With r2SCAN ΔSCF, we obtain for an In atom (with a share of the trapped electrons; neighbours O at 2.13, 2.18 and 2.23 Å; H at 2.41 Å; nearest metal Zn at 2.83 Å; 1.41 Å from the defect) at an O vacancy with one H 2.8 Å away (charge -1; as H on metal; the missing O was bonded to 3 In; the metals nearest to the vacant site are In at 1.4 Å, Zn at 2.0 Å, Zn at 2.4 Å, In at 2.5 Å and Zn at 3.2 Å) in In-Zn-O in the amorphous phase (In:Zn at. ratio 2:1) (remark: not checked against measurements; a learned potential made the glass; the structure isn't a minimum in HSE06; it may ionize in a larger cell; metals trap two of the electrons, and in HSE06 such forms are almost never as stable as charge +1; without the cell's charged background, about 0.2 eV higher per unit of positive charge) an In 3d core-level binding energy shift relative to the In average in the defect-free film of -0.05 eV.

With r2SCAN ΔSCF, we obtain for silver substituting for indium in indium phosphide (InP) (charge -2, atom: In with 4 P at 2.52 to 2.58 Å, 4.1 Å from the defect) (remark: such values missed their lab check, which had only other elements; one k-point can split like atoms by about 0.3 eV) an In 3d core-level shift (CLS) referenced to the ideal bulk crystal of -0.59 eV, an In 3d BE shift due to initial-state effects, relative to the perfect lattice of -0.58 eV and a final-state relaxation contribution to the In 3d BE shift from the perfect-lattice value of -0.01 eV.

Calculations on an In atom (neighbours O at 2.10, 2.11, 2.15, 2.27 and 2.41 Å; H at 1.90 Å; nearest metal In at 3.17 Å; 1.9 Å from the defect) at an O vacancy holding one H (charge -1; as H on metal; the missing O was bonded to 2 In and 2 Zn; nearest metals In at 2.2 Å, In at 2.3 Å, Zn at 2.4 Å, Ga at 2.9 Å and Zn at 3.0 Å) in non-crystalline In–Ga–Zn oxide with [In]:[Ga]:[Zn] = 2:1:3 with HSE06 ΔSCF on r2SCAN geometries (remark: not checked against measurements; a learned potential made the glass; it may ionize in a larger cell; metals trap two of the electrons, and in HSE06 such forms are almost never as stable as charge +1; without the cell's charged background, about 0.2 eV higher per unit of positive charge) yield an In 3d core-level binding energy shift relative to the In average in the defect-free film of -0.34 eV.

With r2SCAN ΔSCF, we obtain for a metal with a share of the trapped electrons at interstitial H (charge -1; with two electrons trapped on metals) in amorphous In-Ga-Zn oxide (In:Ga:Zn = 2:1:2) (remark: not checked against measurements; a learned potential made the glass; without the cell's charged background, about 0.2 eV higher per unit of positive charge; most sites may ionize in a larger cell; some sites aren't minima in HSE06; most sites include a lasting rearrangement of the glass; most sites are probably less stable than at charge +1) an avg. ΔBE(In 3d) (34 In sites, vs. mean In BE of the defect-free film) of -0.48 eV, an In 3d BE shift vs. the defect-free film's In mean (lowest of 34 In sites) of -0.95 eV, a shift in In 3d core-electron binding energy (ΔCEBE) from the In average of the film without defects, maximum of 34 indium sites of 0.05 eV, a mean In 3d binding energy of the 8 sites bound to 3 O minus that of all In atoms in the defect-free film of -0.45 eV, a mean In 3d binding energy of the 16 sites bound to 4 O minus that of all In atoms in the defect-free film of -0.58 eV and a mean In 3d binding energy of the 9 sites bound to 5 O minus that of all In atoms in the defect-free film of -0.32 eV.

With HSE06 ΔSCF, we obtain for an In atom (bonded to 5 O at 2.08 to 2.44 Å; 2.4 Å from the defect's centre; 6.0 Å into the amorphous InGaZnO4 from the other interface) at an O vacancy with added F (charge +1; 6.0 Å into the amorphous InGaZnO4 from the interface) in a stack of a-Al2O3 on a-InGaZnO4 (remark: atoms' shifts narrowly missed their lab check; one small model of the interface; includes a wider rearrangement of the stack) an In 3d core-level shift relative to the same atom in the defect-free structure of 0.31 eV.

With LAK ΔSCF on r2SCAN geometries, we obtain for an In atom (neighbours O at 2.06, 2.10, 2.16 and 2.21 Å; H at 1.80 Å; nearest metal Ga at 3.14 Å; 1.8 Å from the defect) at an O vacancy holding two H (charge 0; as two H on metals; the missing O was bonded to 3 In and 1 Ga; nearest metals In at 1.9 Å, In at 2.1 Å, Ga at 2.4 Å, In at 2.5 Å and In at 3.9 Å) in In-Ga-O in the amorphous phase (In:Ga at. ratio 1:1) (remark: not checked against measurements; a learned potential made the glass) an In 3d core-level binding energy shift relative to the In average in the defect-free film of -0.20 eV.

Calculations on an In atom (with a share of the trapped electrons; neighbours O at 2.18, 2.19, 2.20 and 2.30 Å; nearest metal In at 3.03 Å; 1.41 Å from the defect) at an O vacancy with one H 3.4 Å away (charge -1; as H on metal; the missing O was bonded to 1 In, 1 Ga and 2 Zn; the metals nearest to the vacant site are In at 1.4 Å, In at 2.1 Å, In at 2.1 Å, Zn at 3.0 Å and Ga at 3.4 Å) in non-crystalline In–Ga–Zn oxide with [In]:[Ga]:[Zn] = 4:2:3 with HSE06 ΔSCF on r2SCAN geometries (remark: not checked against measurements; a learned potential made the glass; metals trap two of the electrons, and in HSE06 such forms are almost never as stable as charge +1; without the cell's charged background, about 0.2 eV higher per unit of positive charge) yield an In 3d core-level binding energy shift relative to the In average in the defect-free film of -0.43 eV.

With LAK ΔSCF on r2SCAN geometries, we obtain for an In atom (with a share of the trapped electrons; neighbours O at 2.06, 2.14 and 2.17 Å; nearest metal In at 2.84 Å; 1.57 Å from the defect) at an O vacancy with one H 4.2 Å away (charge -1; as H on metal; the missing O was bonded to 2 In and 1 Zn; the metals nearest to the vacant site are In at 1.6 Å, In at 1.8 Å, Zn at 2.2 Å, Zn at 2.6 Å and In at 3.4 Å) in low-density a-InGaZnO4 (ρ = 5.24 g/cm³) (remark: not checked against measurements; a learned potential made the glass; metals trap two of the electrons, and in HSE06 such forms are almost never as stable as charge +1; without the cell's charged background, about 0.2 eV higher per unit of positive charge) an In 3d core-level binding energy shift relative to the In average in the defect-free film of -0.48 eV.

Calculations on an In atom (with a share of the trapped electrons; neighbours O at 2.10, 2.10 and 2.19 Å; nearest metal Ga at 2.67 Å; 1.67 Å from the defect) at an O vacancy (charge 0; the missing O was bonded to 1 In and 2 Ga; nearest metals In at 1.7 Å, Ga at 1.8 Å, Ga at 2.8 Å, Ga at 3.1 Å and In at 3.3 Å) in In-Ga-O in the amorphous phase (In:Ga at. ratio 1:2) with r2SCAN ΔSCF (remark: not checked against measurements; a learned potential made the glass; includes a lasting rearrangement of the glass) yield an In 3d core-level binding energy shift relative to the In average in the defect-free film of 0.00 eV.

Calculations on an In atom (neighbours O at 2.08, 2.15, 2.24 and 2.31 Å; H at 1.76 Å; nearest metal Zn at 2.95 Å; 1.76 Å from the defect) at interstitial H (charge -1; as H on metal; nearest metals In at 1.8 Å, Zn at 2.5 Å, Zn at 2.6 Å, Zn at 2.7 Å and Zn at 3.2 Å) in In-Zn-O in the amorphous phase (In:Zn at. ratio 1:3) with r2SCAN ΔSCF (remark: not checked against measurements; a learned potential made the glass; usually not the lowest form at this charge; without the cell's charged background, about 0.2 eV higher per unit of positive charge) yield an In 3d core-level binding energy shift relative to the In average in the defect-free film of -0.28 eV.

With HSE06 ΔSCF, we obtain for an In atom (bonded to 6 O at 1.99 to 2.46 Å; 3.6 Å from the defect's centre; 6.6 Å into the amorphous In3GaZn2O8 from the other interface) at an O vacancy (charge +2; 6.8 Å into the amorphous In3GaZn2O8 from the interface) in a stack of amorphous Al2O3 on amorphous In3GaZn2O8 (remark: atoms' shifts narrowly missed their lab check; one small model of the interface; includes a wider rearrangement of the stack; an unsure alignment) an In 3d BE shift (reference: mean peak position inside the amorphous In3GaZn2O8, defect absent) of 0.28 eV.

Calculations on an In atom (neighbours O at 2.05, 2.11, 2.18, 2.20, 2.26 and 2.58 Å; nearest metal Ga at 3.11 Å; 2.55 Å from the defect) at interstitial H (charge +1; as a hydroxyl; nearest metals In at 2.5 Å, In at 2.6 Å, Ga at 2.6 Å, In at 3.0 Å and In at 3.3 Å) in amorphous In-Ga oxide (In:Ga = 2:1) with HSE06 ΔSCF on r2SCAN geometries (remark: not checked against measurements; a learned potential made the glass; without the cell's charged background, about 0.2 eV higher per unit of positive charge) yield an In 3d core-level binding energy shift relative to the In average in the defect-free film of 0.23 eV.